{"formula": "beta-O4TeV", "xc": "r2SCAN+U", "remark": "the magnetic order is undecided", "max. atomic moment [μB]": 0.70, "magnetisation μ0M [T]": 0.14, "energy advantage of parallel spin alignment over the best alternative arrangement [meV per magnetic atom]": 0.0}
{"formula": "Sc2Tc", "sg": "I4/mmm, No. 139", "case": "(001) slab", "xc": "DFT-PBEsol", "electron work function [eV]": 3.08}
{"formula": "Cu7Zn16Zr6", "sg": "Fm-3m, No. 225", "xc": "DFT-PBEsol", "computed E_gap [eV]": 0.00}
{"formula": "BiCaCu", "sg": "P6_3/mmc, No. 194", "xc": "DFT-r2SCAN", "magnetization M [Bohr magnetons per atom]": 0.00}
{"formula": "HTi36", "sg": "P-3m1, No. 164", "case": "non-spin-polarized", "xc": "r2SCAN+rVV10", "theoretical density [g/cm^3]": 4.62, "cohesive energy of the solid [eV/atom]": 4.84, "DOS at EF [per eV per atom]": 0.837}
{"formula": "Be2Te3Zn", "sg": "Cc, No. 9", "xc": "DFT-HSE06", "computed smallest valence-to-conduction band separation at the same k-point [eV]": 3.15}
{"formula": "C16LaTa8Ti7", "sg": "P-1, No. 2", "xc": "DFT-r2SCAN", "bulk elastic modulus [GPa]": 270}
{"formula": "YGa3N4", "sg": "Cm", "xc": "DFT-r2SCAN", "volume [Å³/atom]": 13.0}
{"formula": "chromium vanadate-III", "xc": "r2SCAN+rVV10", "magnetization M [Bohr magnetons per atom]": 0.00}
{"formula": "CsSmTe3Zn", "sg": "Cmcm, No. 63", "case": "(010) slab", "xc": "r2SCAN+rVV10", "remark": "4f levels left out", "semi-local DFT electron affinity (EA) [eV]": 1.42, "depth of the valence band maximum below the vacuum level in semilocal DFT [eV]": 2.94}
{"formula": "LuRu", "sg": "Pm-3m, No. 221", "case": "(211) slab", "xc": "DFT-r2SCAN", "electron work function [eV]": 3.58}
{"formula": "AlGa10Hf4Zn", "sg": "P4mm, No. 99", "xc": "r2SCAN+rVV10", "E_f [eV/atom]": -0.42}
{"formula": "hollandite-type BaO12Ru6", "case": "neutral point defect V_{O}", "xc": "DFT-r2SCAN", "net magnetic moment of the vacancy supercell relative to the pristine supercell [μB]": 1.01}
{"formula": "BaRuGa3", "sg": "Pm-3m", "xc": "DFT-r2SCAN", "E_f [eV/atom]": -0.53}
{"formula": "BaBr8K6", "sg": "Fm-3m, No. 225", "xc": "r2SCAN+rVV10", "theoretical density [g/cm^3]": 2.96, "formation energy ΔEcp relative to the most competing phases [meV per atom]": 39, "cohesive energy of the solid [eV/atom]": 3.36}
{"formula": "Bi2PSc3", "sg": "P-3m1, No. 164", "xc": "DFT-r2SCAN", "volume [Å³/atom]": 24.0}
{"formula": "B2Be2Mo3", "sg": "Immm, No. 71", "case": "(112) slab", "xc": "DFT-r2SCAN", "γ_surf [J m⁻²]": 2.96}
{"formula": "CrIr2O24Sr7Ti6", "sg": "Cm, No. 8", "xc": "DFT-HSE06", "theoretical density [g/cm^3]": 5.99, "formation energy ΔEcp relative to the most competing phases [meV per atom]": 59}
{"formula": "Pd2S", "sg": "Cmcm, No. 63", "xc": "DFT-r2SCAN", "volume [Å³/atom]": 18.1}
{"formula": "monoclinic indium tantalate", "xc": "DFT-r2SCAN", "bulk elastic modulus [GPa]": 190, "observed": "bulk modulus = 179 GPa (wolframite)"}
{"formula": "Co4Ga4Ho3", "sg": "I-43m, No. 217", "case": "(321) slab, non-spin-polarized", "xc": "DFT-r2SCAN", "γ_surf [J m⁻²]": 1.68}
{"formula": "Sc15In32AlO72", "sg": "P3", "xc": "DFT-HSE06", "computed E_gap [eV]": 3.97}
{"formula": "Al72N24O71Se", "sg": "Cm, No. 8", "xc": "DFT-r2SCAN", "E_f [eV/atom]": -2.74}
{"formula": "Sr2TaO3N", "sg": "Immm", "xc": "r2SCAN+rVV10", "volume [Å³/atom]": 14.6}
{"formula": "Se4Te", "sg": "Cc, No. 9", "xc": "r2SCAN+rVV10", "computed E_gap [eV]": 0.79, "observed": "Se4Te (amorphous): optical gap = 1.48 eV (film, 298 K, Tauc plot)"}
{"formula": "Mg4MoO16Ti5", "sg": "P1, No. 1", "xc": "DFT-r2SCAN", "volume [Å³/atom]": 11.1}
{"formula": "Pd3S", "sg": "Cmcm, No. 63", "xc": "r2SCAN+rVV10", "bulk elastic modulus [GPa]": 135}
{"formula": "LiSi24Ta11", "sg": "C2, No. 5", "case": "element: Li", "xc": "r2SCAN, harmonic", "lowest optical phonon frequency ω_opt(Γ) in r2SCAN (< 0 if imaginary) [cm^-1]": 107, "r2SCAN wavenumber of the highest optical mode at Γ excluding the non-analytical term [cm^-1]": 463, "lowest wavenumber of the cell-doubling phonons calculated with r2SCAN (negative if imaginary) [cm^-1]": 71, "largest-magnitude imaginary frequency in the r2SCAN phonon spectrum (shown as negative, 0 if none) [cm^-1]": 0, "highest lattice vibrational frequency from the r2SCAN meta-GGA [cm^-1]": 463, "mean vibrational frequency from the r²SCAN functional [cm^-1]": 259}
{"formula": "MnSe4Sn2", "sg": "R-3m, No. 166", "xc": "r2SCAN+rVV10", "volume [Å³/atom]": 24.2}
{"formula": "CdHg2SeTe2", "sg": "Cmc2_1, No. 36", "xc": "derived from HSE06, and from the study of doping limits (r2SCAN+rVV10, against HSE06's band edges)", "width of the Fermi-level window between the doping limits [eV]": 1.23}
{"formula": "Li6Si", "sg": "R-3m, No. 166", "case": "(10-11) slab", "xc": "DFT-r2SCAN", "γ_surf [J m⁻²]": 0.60}
{"formula": "LiNbO2 (lithium niobite)", "sg": "P6_3/mmc, No. 194", "xc": "G0W0 from r2SCAN (with r2SCAN's spin-orbit coupling added)", "computed lowest direct G₀W₀ quasiparticle gap including SOC [eV]": 2.39, "computed difference between the direct and fundamental band gaps (G0W0+SOC) [eV]": 0.00}